Calculated properties

Calculations on the reaction NiCp2* → Ni(Cp)* + (Cp)* on Al-terminated Ni2Al3(10-11) with rev-vdW-DF2 (remark: DFT didn't follow the whole path; the saddle is mainly another motion than the bond's breaking) yield a nickel-carbon distance in the activated complex (bond being broken) of 2.16 Å, a ν‡ (magnitude of the imaginary frequency, fixed slab) of 87 cm⁻¹, a net QTAIM charge on the adsorbate in the transition state of -1.79 e and a ΔZPE‡ (forward) of -0.12 eV. Calculations on ring ligand loss from adsorbed Ni(cyclo[CCHCHCHCH])(CH2CHCH2) to give Ni(CH2CHCH2)* and cyclo[CCHCHCHCH]* on the Al termination of NiAl(100) with rev-vdW-DF2 (remark: the saddle has no imaginary mode on a rigid slab; close to its periodic image, so may depend on the cell's size) yield a nickel-carbon distance in the activated complex (bond being broken) of 2.79 Å, a net QTAIM charge on the adsorbate in the transition state of -3.26 e and a ΔZPE‡ (forward) of -0.01 eV.